- SiO2 (I41/amd), started as anatase: r²SCAN total energy with respect to the I41/amd structure 177.2 meV atom⁻¹